First-principles data

## NiCo$_5$Ir (No. 65), +1% biaxial strain in the (100) plane
PBEsol results
unit cell dimension a: 3.510 angstrom
b: 24.74 angstrom
unit cell dimension c: 3.564 angstrom
theoretical density: 11.71 g/cm^3
mean NN distance: 2.460 angstrom
distance from cobalt to the closest atom in its first coordination shell: 2.433 angstrom

## Li2SiTe3 (Imm2)
HSE06 results
effective mass of electrons: 0.31 m_0

## Hf6Sb2As (P-62m)
HSE06 results
density of states N(E) averaged over approximately E$_F$ ± 0.2 eV: 0.558 states/eV per atom

## Ru$_4$Si$_3$Ge (No. 146), +2.4% uniaxial strain along [1-100]
r2SCAN results
energy relative to the unstrained structure: 6.334 meV per atom
uniaxial normal stress (compression negative): 6.230 GPa